DFT results

solid Gd(C8H17N2)3 (C8H17N2 has SMILES CC[N-]C(C)=NC(C)(C)C), molecular crystal, sp. gr. P21/c, Z(primitive) = 4 by rev-vdW-DF2 -> mean Gd-N bond length 2.407 Å, shortest intermolecular H-H contact 2.06 Å, shortest intermolecular C-H contact 2.81 Å, shortest intermolecular N-H contact 2.83 Å